Simulation summary

When Sc3Mg2 (P4/mmm) is calculated with r2SCAN meta-GGA, the spectral reflectance R(λ) at 450 nm is 54 %, the spectral reflectance R(λ) at 550 nm is 58 %, the spectral reflectance R(λ) at 633 nm is 53 % and the spectral reflectance R(λ) at 650 nm is 52 %.